First-principles data

Compound  Symmetry  System  Functional  Remark  Result
Zn₆SeTe₅  P3m1  -  PBEsol  -  lowest zone-center optical phonon frequency (negative if imaginary) 26.22 1/cm
Ge₂Si  I4₁/amd  (110) biaxial strain, ε = +1%  LDA  -  ΔE vs. the undeformed cell 1.930 meV per atom; ⟨σ∥⟩ (tension positive) 1.441 GPa
MgYGaSn  Pmmm  -  HSE06  -  calculated band gap Eg 0.00 eV
In₂Ga₃P₃As₂  R3m  -  PBEsol  without LO-TO splitting  highest phonon wavenumber at q = 0 (without LO–TO splitting) 361 1/cm
GeTiO₄  P2/c  -  r2SCAN  -  crystal density 5.247 g/cm^3; mean nearest-neighbour distance 1.883 angstrom; unit cell dimension a 4.448 angstrom; unit cell dimension b 5.408 angstrom; c 4.855 angstrom; cell angle beta (conventional cell) 91.10 degrees
BSF  P21/m  -  PET-MAD-S 1.6+D3(BJ) (machine-learned potential)  without LO-TO splitting  highest phonon wavenumber at q = 0 (without LO–TO splitting) 1225 1/cm
BiSeO  I4/mmm  P = 2 GPa  SCAN  -  calculated band gap Eg 0.59 eV
RuSi (ruthenium monosilicide)  Pnma  -  PBEsol  -  average DOS within approximately ±0.2 eV of the Fermi level 0.657 states/eV per atom
LaYGaZn  F4̄3m  -  HSE06  -  lowest zone-center optical phonon frequency (negative if imaginary) 114.5 1/cm
Sn2PtS3Se3  Cm  at 1 GPa  r2SCAN+rVV10  without LO-TO splitting  highest phonon wavenumber at q = 0 (without LO–TO splitting) 332 1/cm
Ta₂FeMo₂Ni  C2/m  -  EAM (force field)  -  polycrystalline shear wave velocity 2.391 km/s; θD^el 322.6 K
Hg₆S₂SeTe₃  P3m1  -  PBEsol  -  lowest zone-center optical phonon frequency (negative if imaginary) 12.91 1/cm
RbLiCdS2  I-4m2  -  PET-OMat-S (machine-learned potential)  -  G_VRH 11.08 GPa; Young's modulus (Voigt–Reuss–Hill average) 29.02 GPa; elastic stiffness c11 58.37 GPa; elastic stiffness c12 9.80 GPa; elastic stiffness c13 12.80 GPa; elastic stiffness c33 42.82 GPa
NaAl2S3I  Cm  on the lattice of AgAl2S3I  PBEsol  -  lowest zone-center optical phonon frequency (negative if imaginary) 11.48 1/cm; direction-averaged optical dielectric constant 4.479; mean long-wavelength refractive index 2.116
CaCu₄P₂  R3̄m  (0001) biaxial strain, ε = +0.5%  r2SCAN+D3(BJ)-ATM  -  average DOS within approximately ±0.2 eV of the Fermi level 0.178 states/eV per atom; ΔE vs. the undeformed cell 0.609 meV per atom; ⟨σ∥⟩ (tension positive) 1.267 GPa
Hf2Zr2O  P4/mmm  -  BEEF-vdW  -  average volume per atom 18.7 Å³/atom
BaSr₂Pb₃Se₄S₂  C2  -  r2SCAN  -  formation enthalpy -1.52 eV/atom
Al₂AsSb  R3m  -  r2SCAN+D3(BJ)  -  hole eff. mass (directional harmonic avg.) 0.227 m₀
Ta₂PtGa₃  R3̄m  -  HISS  -  calculated band gap Eg 0.00 eV
SrCaAu2P2  P-3m1  -  PET-MAD-S 1.6 (machine-learned potential)  -  average volume per atom 22.0 Å³/atom
Sc3CoNi2  P4/mmm  -  PBEsol  -  average volume per atom 15.0 Å³/atom
La₃YPSbBi₂  Pm  -  r2SCAN  -  crystal density 6.814 g/cm^3; mean nearest-neighbour distance 3.121 angstrom; unit cell dimension a 7.851 angstrom; unit cell dimension b 4.506 angstrom; c 7.870 angstrom; cell angle beta (conventional cell) 109.6 degrees
Al₃PAs₂  Imm2  P = 2 GPa  r2SCAN  -  distance from aluminum to the furthest atom in its first coordination sphere 2.437 angstrom; volume strain εV -2.319 %
SrMgC₄  Cmmm  -  PBEsol  -  formation enthalpy 0.34 eV/atom